Calculated properties

binary-encounter-Bethe (BEB) theory on Hartree-Fock orbitals with an ωB97M-V threshold predicts that gaseous CCl2Br2 (name: dibromodichloromethane) (remark: this method missed its lab check) has a maximum total ionisation cross section by electron impact of 15.1 Å². r2SCAN molecular dynamics gives one impact of a neutral 5 eV O atom on monolayer hexagonal BN (h-BN), freestanding (normal incidence, aim point 0.1 Å from the highest-lying B, line–atom distances 0.10 Å (B, at top) and 1.38 Å (N, at top), 0 K, depth = distance below the highest host atom, negative when above) (remark: the total energy wasn't well conserved; one trajectory, not a mean) an E_kin,slab(t = 1.2 fs) of 0.00 eV, an E_kin,slab(t = 9.2 fs) of 0.00 eV, an E_kin,slab(t = 17.3 fs) of 0.04 eV, an E_kin,slab(t = 26.8 fs) of 0.68 eV, an E_kin,slab(t = 50.7 fs) of 2.36 eV and an E_kin,slab(t = 70.4 fs) of 1.94 eV. HISS predicts that an O vacancy near the interface of Al2SiO5 on GaN(0001) (1.1 Å into the amorphous Al2SiO5 from interface 2, the N face, (000-1), of GaN against Al2SiO5, total charge 0, reaction: among the atoms of the O vacancy + H2, a step that breaks Al-Si and H-H and forms Al-H, Al-H, Al-H, O-Si and Si-H) (remark: one path at one site in one model; not checked against measurements) has an initial-state energy relative to the isolated neutral site and gas-phase H2 of 0.16 eV and a formation energy of the final state from the neutral site and gas-phase H2 of -0.09 eV. optB88-vdW//rev-vdW-DF2 predicts that an adlayer of ZrCp on Al-terminated D023-ZrAl3(110) (surface cell area 2.45 nm²) (remark: not checked against measurements) has an integral formation energy per adsorbate at 0.4 nm⁻², Zr(s)/CH4(g)/H2(g) references of 3.42 eV, an integral formation energy per adsorbate at 0.8 nm⁻², Zr(s)/CH4(g)/H2(g) references of 3.41 eV, an integral formation energy per adsorbate at 1.6 nm⁻², Zr(s)/CH4(g)/H2(g) references of 3.41 eV, an integral formation energy per adsorbate at 2.0 nm⁻², Zr(s)/CH4(g)/H2(g) references of 3.43 eV, an integral formation energy per adsorbate at 2.9 nm⁻², Zr(s)/CH4(g)/H2(g) references of 3.53 eV and an integral formation energy per adsorbate at 3.3 nm⁻², Zr(s)/CH4(g)/H2(g) references of 3.67 eV.